{"compound": "K2ClBr", "space_group": "R-3m", "method": "GGA-PBEsol", "cell parameter a [Å]": 4.503, "c [Å]": 22.12, "calculated density [g/cm³]": 2.482, "mean distance to the closest neighbouring atom [Å]": 3.162, "minimum first-shell distance around Br [Å]": 3.239, "longest center-to-vertex distance in the Br coordination polyhedron [Å]": 3.239}
{"compound": "SrHfO3", "space_group": "P63/mmc, #194", "system": "lattice parameters set to SrTiO3 values", "method": "AM05", "hole conductivity effective mass (directional harmonic mean) [m_e]": 1.732}
{"compound": "In2AuSn", "space_group": "P3m1, #156", "method": "SevenNet-l3i5 (machine-learned potential)", "remark": "without LO-TO splitting", "highest phonon wavenumber at q = 0 (without LO–TO splitting) [1/cm]": 116}
{"compound": "ZnSnO2", "space_group": "I4mm", "method": "HSE06@PBE", "theoretical minimum direct energy gap [eV]": 1.963}